First-principles data

| Compound | Symmetry | Theory | Average volume per atom [Å3/atom] |
|---|---|---|---|
| CdIn$_{4}$P$_{4}$Se | R3m | r2SCAN+rVV10 | 26.0 |
| GdBr2Cl | C2/m, No. 12 | r2SCAN+rVV10 | 34.2 |